First-principles data

ZnHf2B2 (space group No. 187) / r2SCAN / magnetic moment per atom: 0.0 μB/atom
NbPd2Pt (space group I4/mmm) / r2SCAN / magnetic moment per atom: 0.0 μB/atom